First-principles data

Compound	Functional	Conduction band offset E$_c$(PbI$_2$) − E$_c$(InSe) [eV]
PbI$_2$/InSe van der Waals heterostructure	r²SCAN+rVV10 with HSE06 band edges	-0.190